{"compound": "isolated neutral H–Kr atom pair", "system": "lowest electronic state found, head-on collision, vs. center-of-mass energy", "method": "scalar-relativistic r2SCAN", "remark": "not checked against measurements", "distance of closest approach (at 1 eV) [Å]": 1.701, "distance of closest approach (at 3 eV) [Å]": 1.348, "distance of closest approach (at 10 eV) [Å]": 0.991, "distance of closest approach (at 30 eV) [Å]": 0.735, "distance of closest approach (at 100 eV) [Å]": 0.493, "distance of closest approach (at 300 eV) [Å]": 0.3065}
{"compound": "GaF₃(011̄2) surface at its five-coordinated site", "system": "reaction Ga* + F* + HCOOH(g) → Ga(HCOO)* + HF(g) at a top Ga atom (originally bonded to 5 F), in-plane supercell area: 2.01 nm2", "method": "r2SCAN+rVV10", "remark": "not checked against measurements", "reaction energy of the ligand's uptake [eV]": -1.15}
{"compound": "gaseous FeCp(CO)", "system": "name: carbonyl(cyclopentadienyl)iron", "method": "ωB97M-V//ωB97X-D3(BJ)", "remark": "spin-contaminated", "Fe 3d share of the extra electron's orbital in the relaxed anion [%]": 78, "Fe 4s share of the extra electron's orbital in the relaxed anion [%]": 11, "C 2p share of the extra electron's orbital in the relaxed anion [%]": 7, "root-mean-square radius of the extra electron's orbital in the relaxed anion [Å]": 1.3}
{"compound": "bare a-HfO₂", "system": "HfCl4 adsorbed, surface cell area 1.19 nm², p = 10 Pa", "method": "transition-state theory on rev-vdW-DF2//r2SCAN+rVV10", "remark": "this method missed its lab check on desorption; one patch of a glass that a learned potential made; the adsorbed molecule has a nearly broken bond", "log10 of the equilibrium fractional coverage by the intact molecule, ignoring reactions (250 °C)": 0.0}
{"compound": "the reaction AlH(CH3)Cl* → AlH(CH3)* + Cl* on Al/Rh-terminated RhAl(110)", "method": "harmonic transition-state theory on RPBE//rev-vdW-DF2", "remark": "a bond is so stretched that an adsorbate may be little more than its pieces", "log10 of the backward rate constant in s⁻¹ (300 °C, per site at unit coverages)": 12.0}
{"compound": "non-crystalline In-Zn oxide of metal composition In:Zn = 1:2", "system": "In atom (bonded to 6 O; 3.59 Å from the defect) at interstitial H (charge -1; as a hydroxyl; nearest metals In at 2.6 Å, Zn at 2.7 Å, In at 2.8 Å, Zn at 2.8 Å and Zn at 2.9 Å)", "method": "LAK on r2SCAN geometries", "remark": "such values missed their lab check, which had only other elements; a learned potential made the glass; metals trap two of the electrons, and in HSE06 such forms are almost never as stable as charge +1; includes a lasting rearrangement of the glass", "quadrupole coupling C_Q of ¹¹⁵In [MHz]": 283}
{"compound": "Si(100)-(2×1), with one H on each dimer atom", "system": "ordered monolayer of the alkyne C6H10 (Si-H* + R-C≡CH → Si-CH=CHR*, R = butyl), 3.38 molecules per nm², 2 per cell", "method": "BEEF-vdW on rev-vdW-DF2 geometries", "remark": "not checked against measurements", "reaction energy per molecule (from the uncoated surface and the gas, negative if favourable) [eV]": -2.09}
{"compound": "a Si vacancy near the interface of pseudomorphic Si0.75Ge0.25 on Si(001)", "system": "4.8 Å into the Si from interface 1, at a site bonded to 4 Si", "method": "HISS", "remark": "one site in one model; shallow levels aren't counted", "stable charge with the Fermi level at the VBM of Si0.75Ge0.25 [e]": 1, "stable charge with the Fermi level at the CBM of Si0.75Ge0.25 [e]": -2}
{"compound": "amorphous InGaZnO4 of low density (4.75 g/cm³)", "system": "O atom (bonded to 1 In, 2 Ga and 1 Zn; 3.30 Å from the defect) at an O vacancy holding two H (charge 0; as two H on metals; the missing O was bonded to 1 In and 3 Zn; nearest metals Zn at 1.9 Å, In at 2.0 Å, Zn at 2.1 Å, Zn at 2.9 Å and Zn at 3.1 Å)", "method": "r2SCAN meta-GGA", "remark": "not checked against measurements; a learned potential made the glass; with the core hole its sign may differ", "initial-state O 1s binding-energy shift (relative to its element's mean in the defect-free film) [eV]": 0.60, "initial-state O 1s binding-energy shift (relative to the same atom without the defect) [eV]": 0.01}
{"compound": "a-Al₂O₃ functionalized with OH at 7.2 groups/nm²", "system": "F atom (bonded to Ta, and to Al of the surface) of intact adsorbed TaF5, at a coverage of 0.90/nm²", "method": "PBEsol ΔSCF on r2SCAN+rVV10 geometries", "remark": "not checked against measurements; one small patch, and a learned potential made the glass; the surface is metastable, as it has a lower form; a bond of the surface opens", "core-level F 1s binding-energy shift (relative to F bonded to Ta in gaseous TaF5, 1.88 Å from its heavy neighbour) [eV]": -2.38}
{"compound": "Y₅Pd₂In₄", "space_group": "Pbam", "system": "after r2SCAN structural relaxation, unit cell with c < a < b", "method": "r2SCAN meta-GGA", "ballistic conductance per area (across the (111) plane) [×10¹⁵ S/m²]": 0.397}
{"compound": "atomic Ru adsorbed on Ru(0001)", "method": "rev-vdW-DF2", "remark": "this method missed its lab check", "formation energy (against Ru(s)) [eV]": 1.34}
{"compound": "Rh", "system": "(Pd_Rh–V_Rh) defect complex, most stable configuration on the diffusion path", "method": "DFT (PBEsol)", "remark": "a rival form or path lies close; this method missed its lab check", "lowest principal value of the elastic dipole (positive if it expands the crystal) [eV]": -7.1, "middle principal value of the elastic dipole (positive if it expands the crystal) [eV]": -7.1, "highest principal value of the elastic dipole (positive if it expands the crystal) [eV]": -6.6}
{"compound": "MnP-type NiSi(010) / about 10 Å of melt-quenched TaN / MnP-type NiSi(010) junction", "system": "minimum-energy sample out of 3 small ones, bottom layer first, close-packed directions ∥", "method": "r2SCAN meta-GGA", "remark": "a learned potential made the glass", "net Bader charge per area of the lower NiSi [e/nm²]": -3.6, "net Bader charge per area of the TaN [e/nm²]": 4.5, "net Bader charge per area of the upper NiSi [e/nm²]": -0.9}
{"compound": "polar Pca2₁ HfO₂ containing Ba on 3.12% of cation sites together with compensating O-site vacancies on 1.56% of O sites", "system": "ε = +1% (biaxial), (111) film, Hf₃₁BaO₆₃ SQS supercell, uniform P reversal, spacer and polar layers trading places", "method": "DFT (PBEsol)", "remark": "the same calculation in r2SCAN+rVV10 missed its lab check; real films switch at far lower fields", "intrinsic coercive field from the path's steepest slope (forward) [MV/cm]": 13.7, "intrinsic coercive field from the path's steepest slope (backward) [MV/cm]": 12.2}
{"compound": "W interstitial in a-TaB₂", "system": "optimized from starting points in the largest free-volume pockets, avg. over sites", "method": "PBEsol on r2SCAN geometries", "remark": "not checked against measurements; a learned potential made the glass; the glass settled further at some sites", "solution energy (against bulk W) [eV]": 0.29}